| Compound | Space group | Theory | ωp [eV] | Fermi velocity vF (rms) [×10⁵ m/s] | ρλ [×10⁻¹⁶ Ω m²] | ωp,min [eV] | ωp,max [eV] | Best-axis ρλ [×10⁻¹⁶ Ω m²] |
|---|---|---|---|---|---|---|---|---|
| MnAlGe | Amm2, no. 38 | r²SCAN | 2.79 | 4.34 | 30.0 | 2.73 | 2.84 | 27.7 |
| La2Pt3Sn | P63/mmc | r²SCAN | 2.80 | 3.04 | 24.1 | 1.72 | 3.21 | 19.5 |
| LaRhPdSn2 | P21/m, no. 11 | r²SCAN | 4.28 | 5.32 | 14.9 | 2.87 | 4.91 | 11.4 |
| LaCoRhAs2 | P4/nmm, no. 129 | r²SCAN | 3.05 | 3.68 | 20.9 | 2.23 | 3.39 | 17.1 |